Calculated properties

crystal & space group & system & functional & remark & result \\
\hline
amorphous TiO2 with 4.1 OH per nm² & - & bis(ethylcyclopentadienyl)ruthenium adsorbed on a full inhibitor layer of 3-hexyne (bound by hexyne + H* → C6H11*; 2.7 per nm²), 1.46 nm² cell, gas at 10 Pa & transition-state theory on rev-vdW-DF2//r²SCAN+rVV10 & not checked against measurements; one patch of a glass that a learned potential made; with estimated vibrations & log10(equilibrium coverage) of the molecularly adsorbed species at 250 °C, as a fraction of sites and with reactions neglected -9.5 \\
freestanding HfO2 membrane with (100) faces and 2 cation layers, derived from the monoclinic P21/c polymorph & - & bare & LDA on r²SCAN+rVV10 geometries & not checked against measurements & surface energy γ (mean of both faces) 1.90 J/m²; energy measured from that of the bulk P21/c monoclinic structure 1609.8 meV per cation; unsigned vacuum potential jump ΔV_vac between opposite faces 0.00 eV \\
a free-standing (001) film of 6 cation layers cut from polar orthorhombic (Pca21) ZrO2 & - & polar axis c, with 2 × (OH⁻ added on the positive face and H⁺ added on the negative face) per 27 Å² cell, faces named by its polarization as cut & r²SCAN on r²SCAN+rVV10 geometries & not checked against measurements; the film left that phase as it relaxed, and what it became depends on the search; sensitive to the arrangement of H & difference in vacuum energy level, positively poled face minus negatively poled face 0.00 eV \\
amorphous Si3N4 with surface densities of 4.3 NH2 and 4.3 NH per nm² & - & reaction Ru(tmm)(CO)3 → Ru(tmm)(CO)2* + CO (Ru(tmm)(CO)3 = tricarbonyl(trimethylenemethane)ruthenium) at a full inhibitor layer of CF3COOH (bound by CF3COOH + NH2* → C2O2F3* + NH3; 3.4 per nm²), less one molecule per cell,, 1.16 nm² cell, gas at 10 Pa & transition-state theory on rev-vdW-DF2//r²SCAN+rVV10 & not checked against measurements; an unconfirmed saddle; its edge-sharing tetrahedra may be unusually reactive; one patch of a glass that a learned potential made; the slab has a lower form; with estimated vibrations & Arrhenius E_a of the reaction from the adsorbed state at 250 °C 1.89 eV; log10 k_fwd (k_fwd in s⁻¹, adsorbed reactant) at 250 °C -4.8; log10 of the backward rate constant (s⁻¹) at 250 °C 7.4; log10 of the reactive sticking coefficient at 250 °C -17.6 \\
decomposition of surface-bound Al(C2H5)2Br to surface-bound Al(C2H5)Br and C2H5 on aluminum-terminated Al3Ta(110) & - & - & optB88-vdW//rev-vdW-DF2 & this method puts whole depositions too far uphill & reaction energy with each species adsorbed separately 0.22 eV \\
diamond cubic Si & Fd-3m & N on Si's site, charge -1, N relaxed off the site, no free-carrier scattering & r²SCAN + T-matrix and Boltzmann transport & this method missed its lab check on dopants that give free carriers & n_defect for a 10% reduction in κ_L at 300 K 3.9e+18 per cm³; n_defect for a 50% reduction in κ_L at 300 K 6.6e+19 per cm³ \\
clean TiN(100) & - & reaction Mo(NMe2)4 → C8H23MoN4* + H* (by C-H scission, on the surface's metal atoms; Mo(NMe2)4 = tetrakis(dimethylamido)molybdenum) at a full inhibitor layer of bis(dimethylamino)dimethylsilane (bound by SiMe2(NMe2)2 → SiC4H12N* + C2H6N*; 1.1 per nm²), 1.78 nm² cell & optB88-vdW//r²SCAN+rVV10 & not checked against measurements; its electronic state is in doubt; other bonds change too & reaction energy with the products still adsorbed, referenced to the separated reactants -0.14 eV \\
3C-SiC & No. 216 & nitrogen in an interstitial position (N(i)), 3C polytype, charge 0, spin 1/2, about C2v symmetry, nucleus: Si with 4 C at 1.79 to 1.90 Å, 1.79 Å from the atom with the most spin, mean of 2 alike & PBEsol on HSE06 geometries & - & atomic spin population (Voronoi partitioning) 0.014 electrons \\
amorphous phase of In-Ga-Zn-O with 3:1:1 cation stoichiometry & - & H atom (neighbours In at 1.79 Å (which has 4 O), In at 2.29 Å (3 O); nearest O at 2.71 and 2.71 Å) at an O vacancy holding one H (charge 0; as H on metal; the missing O was bonded to 4 In; nearest metals In at 2.1 Å, In at 2.1 Å, In at 2.6 Å, In at 2.6 Å and In at 2.9 Å) & DFT-r2SCAN & not checked against measurements; a learned potential made the glass; it may ionize in a larger cell; this form is never the stable one in HSE06 & ¹H a_iso 34.7 MHz; smallest-magnitude eigenvalue of the ¹H hyperfine matrix 30.0 MHz; principal ¹H hyperfine coupling constant of intermediate magnitude 30.4 MHz; ¹H hyperfine interaction along the principal axis of strongest coupling 43.7 MHz \\
elementary step Al(CH3)3Br* → Al(CH3)2Br* + CH3* on Al-terminated γ-phase TiAl(110) & - & - & optB88-vdW//rev-vdW-DF2 & this method puts whole depositions too far uphill & reaction energy with each species adsorbed separately -0.38 eV \\
gas-phase reaction SiF3(acac) → SiF3 + acac & - & acac: acetylacetonato & ωB97M-V//PBE0-D3(BJ) & not checked against measurements & reaction enthalpy for bond cleavage at 298 K 470.5 kJ/mol; ΔG_rxn at 298 K and 1 bar 407 kJ/mol; ΔG_rxn at 500 K and 1 bar 364 kJ/mol; ΔG_rxn at 700 K and 1 bar 320 kJ/mol \\
splitting of the SiH-Si bond by HF2⁻ beneath the dimer of a water-solvated nine-atom Si(100) cage with dangling bonds saturated by hydrogen & - & 3 further explicit waters, etchant at 1 mol/L, direct path with no adduct & ωB97M-V/SMD//B3LYP-D4 & this method missed its lab check; a lower path may exist & gas-phase electronic contribution to the activation free energy at 25 °C -24.3 kJ/mol; contribution of implicit solvation to the free energy of activation at 25 °C 80.9 kJ/mol; ΔZPE‡ at 25 °C 2.0 kJ/mol; thermal enthalpy component of the free energy barrier at 25 °C 4.3 kJ/mol; entropic contribution (−TΔS‡) to the Gibbs free energy of activation at 25 °C 45.3 kJ/mol \\